DFT results

| Crystal | Symmetry | Method | Result |
|---|---|---|---|
| Cs₅As₂Cl₂ | Cmce | r2SCAN+rVV10 shifted to the HSE06 gap | n_∞ 2.18; electronic part of the relative permittivity (ε_el) 4.77; optical constant n at 589 nm 2.15; long-wavelength birefringence 0.296; Δn at 589 nm 0.055; E_onset (direct absorption, α = 1/μm) 1.26 eV |
| Sr2NiF6 | P42/mnm | r2SCAN+U shifted to the HSE06 gap | E_onset (direct absorption, α = 1/μm) 7.89 eV; calculated absorption onset relative to the band gap 1.47 eV; E_onset (direct absorption, α = 10/μm) 8.24 eV; direct optical absorption coefficient α at λ = 589 nm 0.00 per μm; ideal PCE at 0.5 μm absorber thickness (direct transitions only) 0.0 % |
| Sc2NiPt | Amm2 | r²SCAN | spectral width of the indefinite-permittivity range 0.00 eV; average interband dielectric loss factor ε″ over the 800–2500 nm band 30 |
| Pt₈CoW₂ | C2/m | r²SCAN | density of states at the Fermi level 0.74 per eV per atom |
| C₁₃H₁₅NO₅ | P1̄ | r2SCAN+rVV10 | occupation n_2p per N atom 2.7; normalized first moment of the occupied N 2p projected density of states about the VBM -6.68 eV |
| FrPoF₆ | R3̄m | r²SCAN | occupation n_6p per Po atom 1.2; normalized first moment of the occupied Po 6p projected density of states about the VBM -5.32 eV; occupation n_2p per F atom 5.6; normalized first moment of the occupied F 2p projected density of states about the VBM -3.06 eV |
| Ti5Co6Ga | Immm | r²SCAN | V/N 13.0 A^3/atom |
| InPt₄La₂Ge₃ | P4̄m2 | r²SCAN | V/N 20.2 A^3/atom |
| C₁₁H₁₅Cl₆NO₃ | P2₁ | HSE06 | calculated band gap 5.31 eV |
| C₈H₉NO₄S | P1̄ | r2SCAN+rVV10 | electron DOS mass m_de 7.4 m0; N_c at 300 K 5.1e+20 cm⁻³; energy separation to the next conduction band 0.16 eV; effective mass of holes 4.3 m0; hole density-of-states effective mass 5.7 m0; effective density of states for holes at T = 300 K 3.4e+20 cm⁻³ |
| Al₂Au₂MgSc | P3̄m1 | r²SCAN | product of resistivity and electron mean free path along the least favourable axis 15.6 ×10⁻¹⁶ Ω m² |
| Mg2SnSiP4 | I-4 | r2SCAN shifted to the HSE06 gap | n_o(589 nm) 3.09; refractive index n_c at 589 nm 3.17 |